According to DFT-PBEsol, Ti2Ir(100) surface [I4/mmm] (thickness t = 4.6 Å) has an E_vac − EF of 4.1 eV.

At the r2SCAN+D3(BJ) level, AsSeCl [P63mc] shows a V/N of 24 Å^3/atom.

According to DFT (r2SCAN), a B_i^{0} center in Hf4Ir3Zn [I4/mmm] (calculated in a cell of 32 atoms) has a density of states within about 0.4 eV of the Fermi energy of 0.506 states/eV per atom.

According to BEEF-vdW, a Ti_Zr^{0} center (site 2 of 2) in Zr2TiSn2Se10 [P3m1] (calculated in a cell of 45 atoms) has a calculated gap between the highest occupied and lowest unoccupied levels of 0.152 eV.

At the DFT (r2SCAN) level, P substituting for Se in CaYSe2 [R-3m] (1 in 14) shows a density of states within about 0.4 eV of the Fermi energy of 0.343 states/eV per atom.

At the DFT-PBEsol level, Ca3Pt4Ga2(110) surface [C2/m] (thickness t = 7.8 Å) shows a surface energy γ of 1.1 J m⁻².

At the HSE12 level, BaZnCl4(001) surface [Pbcn] (thickness t = 10.2 Å) shows a calculated electronic band gap of 6.6 eV.

At the DFT (r2SCAN) level, TiAu2Cu [P4/mmm] shows a lattice parameter a of 3.014 angstrom and a c of 6.912 angstrom.

According to DFT-PBEsol, a neutral F interstitial in MgNi2O4 [C2/m] (28-atom cell, from the pure elements) has a formation enthalpy of -1.5 eV.

At the rVV10 level, a V_Mo^{0} center in W2MoS5Te [P3m1] (36-atom supercell, referenced to the pure elements) shows a formation enthalpy of 6.0 eV.

According to HSE06+D3(BJ), PdNb2S4Se2 [C2/m] has a density of states within about 0.4 eV of the Fermi energy of 0.117 states/eV per atom.

According to DFT (r2SCAN), CaY2Al9 [R-3m] has a lattice parameter a of 5.607 angstrom and a c of 26.19 angstrom.

According to DFT-PBEsol, HfTiMoNi(110) surface [P4mm] (thickness t = 11.2 Å) has a density of states within about 0.2 eV of the Fermi energy of 1.140 states/eV per atom.

According to DFT-PBEsol, Ca3Ag2Zn [P4/mmm] has a compression modulus of 40 GPa.

According to SOGGA, Yb2Au3Sn2 [C2/m] has a density of states within about 0.4 eV of the Fermi energy of 0.337 states/eV per atom.

At the DFT-PBEsol level, H substituting for O (site 1 of 3) in SiO2 [Ama2] (1 in 32) shows a net spin magnetic moment per cell of 1 μ_B and a maximum atom-resolved spin moment of 0.094 μ_B.